We ran DFT (r2SCAN) on B substituting for Si at the Σ9 (221)[1-10] symmetric tilt grain boundary in diamond-cubic Si (substituting for Si 3.9 Å from the boundary plane, charge 0, one solute atom per 1.33 nm²) (remark: not checked against measurements; its zero is rough, as the thin grains aren't like the bulk; a carrier is delocalized, so it depends on the cell's size) and found that its E_seg relative to a substitutional site in bulk Si (negative if bound) is 0.03 eV.